DFT results

YCs3F6 (R-3, #148) | DFT-r2SCAN | formation energy -3.55 eV per atom
ScY2BC3 (Cmcm, #63) | DFT-r2SCAN | formation energy -0.57 eV per atom
VAgRb2Se4 (Fddd, #70) | DFT-PBE | density 2.96 g/cm³ | energy above competing phases 89 meV/atom | cohesive energy 3.28 eV/atom
TlBSe2 (C2/m) | DFT-PBE | volume 25.8 Å³ per atom
SnTe2S6 (R-3, #148) | derived from the RPA on formation and cohesion (on PBEsol's orbitals) | formation energy per S atom by the RPA -0.18 eV
AlAg4Tm (Cmc21, #36) | DFT-r2SCAN (remark: 4f levels left out) | theoretical band gap 0.00 eV
V4Cu3S8 (Cm, #8) | DFT-r2SCAN (remark: the magnetic order is undecided) | magnetic moment 0.00 μB per atom
CsSeF7 (R3, #146) | DFT-r2SCAN | formation energy -1.96 eV per atom
Ca3Fe2O5Br2 (Imm2) | r2SCAN linear response, mean field | mean-field Néel temperature by linear response 1249 K
UAl2 (P63/mmc) | DFT-r2SCAN | largest atomic moment 1.91 μB | magnetisation 0.00 T | size of the spin polarisation at Fermi level 0.0 % | lead of parallel spins over the best other order -48 meV per magnetic atom
VLi2Cl4 (Imma, #74) | DFT-r2SCAN | magnetic moment 0.00 μB per atom
(CO2)(Br2) (C2/m) | r2SCAN+rVV10 | magnetic moment 0.00 μB per atom
GaPdLu (P-62m, #189) | DFT-PBE | formation energy -0.85 eV per atom
diplatinum silicide (P-62m, #189) | DFT-r2SCAN | density 15.89 g/cm³ | energy above competing phases 122 meV/atom | cohesive energy 5.99 eV/atom | states at Fermi level 0.18 per eV per atom; vs experimental value: density 16.271 g/cm³ (β, Fe2P type, X-ray density)
BiBS3 (P63, #173) | DFT-HSE06 | theoretical band gap 2.24 eV
Co3CaB2 (P6/mmm, #191) | DFT-r2SCAN | density 6.25 g/cm³ | energy above competing phases 47 meV/atom | cohesive energy 4.99 eV/atom | states at Fermi level 0.27 per eV per atom